{"compound": "RuO4 on O/Ru(0001) at an O precoverage of 9.8 atoms/nm²", "system": "surface cell area 1.02 nm²", "method": "RPBE//rev-vdW-DF2", "remark": "the same calculation in rev-vdW-DF2 missed its lab check on clean surfaces; an adsorbed state may be short-lived; it may split as it lands; a ligand has nearly left the adsorbed molecule; it binds differently on the clean surface", "coverage-induced change in adsorption energy from the clean surface (positive if weaker) [eV]": 2.31}
{"compound": "MoO2Br2 on CH3/Mo(110) at a precoverage of 7.1 CH3/nm²", "system": "surface cell area 1.12 nm²", "method": "rev-vdW-DF2", "remark": "this method missed its lab check on clean surfaces; it may split as it lands", "coverage-induced change in adsorption energy from the clean surface (positive if weaker) [eV]": 2.36}